[r2SCAN] an extra Sb atom in amorphous Ti47N33O20, relaxed from the largest voids, mean over sites (remark: this method missed its lab check; a learned potential made the glass; other atoms move most in some hops; the glass settled further at some sites; single hops understate the barrier to diffusion): minimum migration energy for one hop = 2.54 eV, transition-state solution energy for the easiest hop, relative to bulk antimony = 3.10 eV
[PBEsol] ZnInGaO4 (indium gallium zinc oxide) (R3m, No. 160), Co substitutional on In (Co_In), ordered cell, defect charge +1, 1 unpaired spin (remark: its small supercell probably lowers the symmetry; sensitive to a small gap between the defect's levels): spring constant along the Co–O axis for each of the 4 nearest O atoms = 3.6 eV/Å², Co–O stretching force constant for the 5th nearest O atom = 2.7 eV/Å², Co–O stretching force constant for the 6th nearest O atom = 3.2 eV/Å²
[PBE0-D3(BJ)/SMD//B3LYP-D4] wet-etch step in which aqueous H2PO4⁻ breaks the Zr-O bond of the ZrO2 cluster model Zr(OH)3-OZr(OH)3, 3 added explicit waters, c(etchant) = 1 mol/L, via initial addition of the new group to the metal (remark: this method missed its lab check; includes the metal's uptake of water; the metal may hold too few waters; forms with a further bridge, which can be much lower, were left out): complexation free energy at 25 °C (reactant complex minus separated reactants) = -57.6 kJ/mol, Gibbs free energy of the first transition state (Zr-O bond formation and H transfer) relative to the separated reactants at 25 °C = -51.7 kJ/mol, relative Gibbs energy ΔG of INT2 (bond uncleaved, incoming non-water group bound to the metal, 25 °C, separated reactants as zero) = -65.2 kJ/mol, Gibbs free energy change from the isolated reactants to transition state 3 (zirconium–oxygen bond scission) at 25 °C = -50.2 kJ/mol, ΔG of the product complex vs. separated reactants (25 °C) = -77.9 kJ/mol
[BEEF-vdW on rev-vdW-DF2 geometries] bare tetragonal SrTiO3(001), TiO2-ended, ordered monolayer of the alcohol C10H5F17O (R-OH → RO* + H*, R = 1H,1H,2H,2H-perfluorodecyl, H* on a surface anion), Γ = 1.65 molecules nm⁻², 1/cell (remark: not checked against measurements): reaction energy per molecule relative to the uncoated surface and gas-phase molecules (negative = favorable) = -2.27 eV
[HSE06] O vacancy with 2 N in place of 2 O beside it near the interface of orthorhombic HfO2(100) on amorphous SiO2, 0.7 Å from interface 1, on the orthorhombic HfO2 side (remark: one site in one model; involves a charge at which two N have bonded as N2 or its anion; the defect moves or rebonds away from this site): net spin magnetic moment in charge state +2 = 0.00 Bohr magnetons
[optB88-vdW on rev-vdW-DF2 geometries] (111) face of bare silver, ordered monolayer of the alkyne C14H26 (R-C≡CH → RCC* + ½ H2, R = dodecyl) (remark: this kind of calculation missed its lab check): most stable coverage by energy per molecule (among 3.97, 4.63 and 5.56) = 4.63 molecules/nm²
[harmonic transition-state theory on r2SCAN+rVV10//rev-vdW-DF2] reaction TaCp2* → Ta(Cp)* + (Cp)* on N-terminated ε-TaN(10-11) (remark: the same calculation in rev-vdW-DF2 missed its lab check on barriers; only an estimate, as no saddle converged): log10 k_f(200 °C) in s⁻¹ = 2.5, log10 k_f(300 °C) in s⁻¹ = 4.3, log10 k_f(400 °C) in s⁻¹ = 5.7, base-10 logarithm of the per-site reverse rate constant in s⁻¹ at 300 °C and unit coverages = 0.6
[HSE06] wurtzite zinc oxide (P6_3mc, No. 186), Pd substitutional on Zn (Pd_Zn), charge +1, spin 3/2, about C3v symmetry, nucleus: O with 3 Zn at 2.01 to 2.02 Å and 1 Pd at 2.03 Å, 2.03 Å from the atom with the most spin, mean of 3 alike: Fermi contact hyperfine coupling a_iso of ¹⁷O = -22.6 MHz, ¹⁷O anisotropic hfi parameter (A∥ − a)/2 = -11.6 MHz, ¹⁷O C_Q = -3.71 MHz, quadrupolar asymmetry parameter η_Q = 0.15, N↑ − N↓ in the atom's Voronoi cell = 0.301 electrons, local s-channel spin population (PAW-sphere projection) = 0.010 electrons
[r2SCAN] N substituting for O near the a-Al2O3/a-In3GaZn2O8 interface, 0.1 Å from interface 1 in a-In3GaZn2O8, coordinated by 1 Al, 1 Ga and 1 In (remark: one site in one model; includes a wider rearrangement of the stack; not converged with the cell's size; an unsure charge correction; its depth differs with its charge; the same calculation in HSE06 missed its lab check): defect effective U parameter centered on charge state +4 = 0.91 eV, defect effective U parameter centered on charge state +3 = 0.36 eV, defect effective U parameter centered on charge state +2 = -0.04 eV
[r2SCAN ΔSCF] amorphous SiO2 between Mo(110) electrodes with 1.8 more O per nm², Mo atom (bonded to 1 F at 2.14 Å and 9 Mo at 2.64 to 3.15 Å; bonded to the added F; in the electrode's outer plane) at interstitial F (1.7 Å into the amorphous SiO2 from the electrode's outer plane) in a stack (remark: atoms' shifts narrowly missed their lab check; one small model of the interface; the stack has a lower, rebuilt form): Mo 3d core-level shift relative to the same atom in the defect-free structure = 0.26 eV
[r2SCAN+rVV10//rev-vdW-DF2] Si3H8(a) → SiH3SiH2SiH2(a) + H(a) on Si-terminated Mo3Si(110) predosed to a coverage of 14.8 F atoms/nm², surface cell area 1.35 nm² (remark: the same calculation in rev-vdW-DF2 missed its lab check on clean surfaces' barriers; the surface itself rearranges; the layer rearranges into a lower form than its reference; the layer has a lower arrangement that the search missed; counts from the reactant's rearranged layer; the top may be too high, as its layer is in a higher form than the reactant's; may include a further rebuilding of the surface): E_TS − E(separately adsorbed products) = 0.98 eV
[LAK on r2SCAN geometries] Ga2O3 in the amorphous state, O atom (bonded to 3 Ga; 2.86 Å from the defect) at an O vacancy holding one H (charge +1; as H on metal; the missing O was bonded to 3 Ga; nearest metals Ga at 1.9 Å, Ga at 2.2 Å, Ga at 2.2 Å, Ga at 3.2 Å and Ga at 3.4 Å) (remark: such values missed their lab check; a learned potential made the glass): oxygen-17 quadrupolar coupling C_Q = 5.39 MHz
[HSE06] diamond-cubic germanium (Fd-3m, No. 227), S substitutional adjacent to the O interstitial (S_Ge–O_i), at the measured lattice, charge +1, spin 1/2, about C1 symmetry, nucleus: S with 3 Ge at 2.34 to 2.47 Å, part of the defect, 2.88 Å from the atom with the most spin (remark: the isotropic part lacks core polarization): smallest-magnitude principal component of A(³³S) = 153 MHz, sulfur-33 hyperfine interaction principal value of second-largest magnitude = 154 MHz, ³³S principal hyperfine coupling constant of largest magnitude = 167 MHz
[r2SCAN] an extra Nb atom in amorphous Ta50Si20N30, relaxed from the largest voids, mean over sites (remark: this method missed its lab check; a learned potential made the glass; an estimate, as the glass settled further at some sites; single hops understate the barrier to diffusion): transition-state solution energy for the easiest hop, relative to bulk niobium = 1.78 eV
[r2SCAN] Ti2N (dititanium nitride) (P4_2/mnm, No. 136), Ca diffusion via vacancies, substitutional on the Ti site, paired with V_Ti (remark: not checked against measurements; activation energies built on it missed their lab check): migration barrier E_m (∥ [001]) = 2.42 eV, upper limit on the migration energy for diffusion in all three dimensions = 2.61 eV, peak energy of the highest impurity–vacancy exchange step, measured from the most strongly bound impurity–vacancy pair = 0.68 eV
[HSE06 ΔSCF on r2SCAN+rVV10 geometries] clean GaAs(110) surface, O atom (bonded to H and O) of intact adsorbed H2O2, θ = 0.74 nm⁻² (remark: its lab check passed, but had no case like this; at best metastable, as a reacted form is lower; less sure, as electrons probably drifted into a level that the hole pulls down): E_B(O 1s) (adsorbate-free surface E_vac = 0, calibrated to one experimental line) = 538.09 eV
[r2SCAN] amorphous 3:1:1 indium-gallium-zinc oxide, O atom (bonded to 1 In, 1 Ga and 2 Zn; 2.49 Å from the defect) at an O vacancy holding one H (charge +1; as H on metal; the missing O was bonded to 3 In; nearest metals In at 2.0 Å, In at 2.1 Å, In at 2.3 Å, Zn at 2.8 Å and Ga at 3.3 Å) (remark: not checked against measurements; a learned potential made the glass; includes a lasting rearrangement of the glass; without the cell's charged background, about 0.2 eV higher per unit of positive charge; with the core hole its sign may differ): O 1s binding energy shift without final-state effects, relative to the O average in the defect-free film = 0.04 eV, initial-state O 1s core-level binding energy shift relative to the same atom in the defect-free structure = -0.09 eV
[rev-vdW-DF2] Al(C2H5)3(ads) on (Al,Ir)-terminated IrAl(110) with Cl preadsorbed at 6.8 nm⁻², surface cell area 1.02 nm² (remark: an adsorbed state may be short-lived; it may split as it lands): shortest adsorbate-to-substrate C–Ir bond distance = 2.21 Å, longest Al–C bond in the adsorbed species = 2.47 Å, r_max(C–C), adsorbate-internal bonds = 1.54 Å, adsorbate Al–H bond length = 2.03 Å
[HSE06] tetragonal lead titanate (P4mm, No. 99), Pd substitutional on Ti (Pd_Ti): d_min(Pd–O), q = 0 = 1.93 Å, magnitude of the Pd displacement from its lattice site for defect charge 0 = 0.36 Å, d_min(Pd–O), q = -1 = 2.01 Å, magnitude of the Pd displacement from its lattice site for defect charge -1 = 0.19 Å, d_min(Pd–O), q = -2 = 2.01 Å, magnitude of the Pd displacement from its lattice site for defect charge -2 = 0.25 Å
[r2SCAN] OsSi (Pm-3m), free-standing 0.79 nm diameter [110] nanowire, 16 atoms per repeat, as Os8Si8 (remark: magnetic here, unlike the bulk, perhaps spuriously): N(E_F) = 0.365 states/(eV atom)
[PBEsol on r2SCAN geometries] Ag interstitial in a-ZrSiO4, charge state q = +1, arithmetic mean over cells (remark: not checked against measurements; a learned potential made the glass): barrier to diffuse 10 Å from its lowest-energy site = 1.33 eV
[RPBE] Si (silicon) (P6_3/mmc, No. 194), hexagonal-diamond structure, in tension along [2-1-10], other stresses relaxed: true tensile stress at 1% strain = 1.63 GPa, true tensile stress at 2.5% strain = 3.87 GPa, true tensile stress at 5% strain = 7.36 GPa, true tensile stress at 7.5% strain = 10.3 GPa, true tensile stress at 10% strain = 12.8 GPa, true tensile stress at 12.5% strain = 14.8 GPa
[r2SCAN+rVV10//rev-vdW-DF2] reaction Ru(dmbd)(CO)3* → Ru(dmbd)(CO)2* + CO* on Ru(0001) precovered with 3.8 CO per nm², 1.59 nm² cell, dmbd: 2,3-dimethylbutadiene (remark: the same calculation in rev-vdW-DF2 missed its lab check on clean surfaces' barriers; the clean surface's value is doubtful): change in transition-state energy from the clean surface, with both energies relative to the gas = 0.05 eV
[r2SCAN+rVV10] Ga adatom on Cu(100) (remark: this method missed its lab check on metal adatoms): adsorption energy relative to the free atom (negative = bound) = -3.416 eV
[r2SCAN+rVV10] individual Br atom on an unsupported graphene layer without defects, permeation TS (remark: bonds of the sheet break open): max. harmonic vib. freq. of the guest (frozen host) = 248 cm⁻¹, harmonic vib. freq. of the guest (2nd highest, frozen host) = 139 cm⁻¹
[rev-vdW-DF2] atomic Cl on Si-terminated NiSi2(111) with 9.5 Cl per nm² preadsorbed, surface cell area 1.15 nm² (remark: the surface itself rearranges): shortest adsorbate-to-substrate Cl–Si bond distance = 2.17 Å, shortest adsorbate-to-substrate Cl–Ni bond distance = 2.28 Å
[HSE06 on r2SCAN geometries] GaSb (gallium antimonide) (F-43m, No. 216), Fe_Ga at the Sb core of the 90° Shockley partial dislocation, Burgers vector 1/6⟨112⟩, line along ⟨110⟩, glide plane (111), core structure: glide set, with the double-period reconstruction, one defect per 17.3 Å of line (remark: the same calculation in r2SCAN missed its lab check in Si; one charge is missing in this method; includes the potential of a charged line, which depends on the cell; an electronic state is unsure): binding energy to the dislocation (positive = attractive) at a Fermi level 0.1 eV above the VBM = 0.62 eV, binding energy to the dislocation (positive = attractive) at a Fermi level 0.58 eV above the VBM = 0.62 eV
[r2SCAN] amorphous In-Ga oxide (In:Ga = 1:1), O atom (bonded to 2 In and 2 Ga; 2.74 Å from the defect) at interstitial H (charge -1; as a hydroxyl; nearest metals Ga at 2.3 Å, Ga at 2.6 Å, In at 2.6 Å, Ga at 2.6 Å and In at 2.7 Å) (remark: not checked against measurements; a learned potential made the glass; metals trap two of the electrons, and in HSE06 such forms are almost never as stable as charge +1; includes a lasting rearrangement of the glass; without the cell's charged background, about 0.2 eV higher per unit of positive charge; with the core hole its sign may differ): O 1s binding energy shift without final-state effects, relative to the O average in the defect-free film = 0.01 eV, initial-state O 1s core-level binding energy shift relative to the same atom in the defect-free structure = 0.06 eV
[r2SCAN+rVV10] bare (110) surface of rutile SnO2, band of the Sn-O stretch of O bonded to Mo and two Sn (3 modes per cell) at the reacting site after the step MoO2Cl2 → MoO2Cl* + Cl*, cell area 1.3 nm² (remark: the product may have lower forms): average length of the stretching bonds = 2.117 Å, Cartesian spring constant between the bonded atoms along the internuclear axis = 6.2 eV/Å²
[BEEF-vdW on rev-vdW-DF2 geometries] (111) face of bare gold, ordered monolayer of the amine C6H7N (R-NH2 → RNH2*, R = phenyl), Γ = 4.58 molecules nm⁻², 2/cell (remark: not checked against measurements; without the herringbone reconstruction; no molecule is bonded to the surface): reaction energy per molecule relative to the uncoated surface and gas-phase molecules (negative = favorable) = -0.55 eV
[HSE06] monoclinic zirconia (P2_1/c, No. 14), Mg substitutional on Zr adjacent to a N substitutional on O (Mg_Zr–N_O), charge +2, spin 1/2, on the O site with 3 Zr at a mean 2.09 Å, about C1 symmetry, nucleus: O with 1 N at 1.31 Å and 2 Zr at 2.17 to 2.47 Å, 1.31 Å from the atom with the most spin: Fermi contact hyperfine coupling a_iso of ¹⁷O = -21.3 MHz, ¹⁷O anisotropic hfi parameter (A∥ − a)/2 = -37.8 MHz, ¹⁷O C_Q = -11.5 MHz, quadrupolar asymmetry parameter η_Q = 0.61, N↑ − N↓ in the atom's Voronoi cell = 0.212 electrons, local s-channel spin population (PAW-sphere projection) = 0.004 electrons
[PBE0-D3(BJ)//ωB97X-D3(BJ)] reactant adduct in the vapor-phase protolysis step MoOCl3 + HCOOH → MoO(HCOO)Cl2 + HCl, multiplicity: doublet (remark: not checked against measurements): ΔH_298 with respect to the isolated reactants = -88.0 kJ/mol